* MgHgZn₂S₄ (I4̄2m): PET-OMat-S (machine-learned potential) (remark: without LO-TO splitting) ω_max(Γ) 357 cm-1
* germanium dioxide (C2): GGA-PBEsol static dielectric constant κ 5 [measured: GeO2 (phase not stated): static permittivity 7.44 (in the basal plane, 298 K, infrared)]
* La₃Sb₂Te (P3̄m1), in the Y₃Sb₂Te lattice: GGA-PBEsol phonon contribution to the basal-plane electrical resistivity at 300 K 19.34 μΩ cm, phonon resistivity ρph parallel to c at T = 300 K 18.89 μΩ cm, EPC constant λ 0.209, electron mean free path at 300 K 12.52 nm
* Mn₂FePb (F4̄3m): RPA@PBEsol (remark: not the ground state; doubtful: it includes the strain energy of another functional's geometry) ΔEf 0.4 eV per atom